r2SCAN gives Sc₃Au₂Al in P4/mmm, No. 123 a width of the hyperbolic region of 0.00 eV and an average interband contribution to Im(ε) in the 800–2500 nm range of 28. r2SCAN predicts that Sc₂NiS in Cmcm, No. 63 has a width of the hyperbolic region of 0.00 eV and an average interband contribution to Im(ε) in the 800–2500 nm range of 28.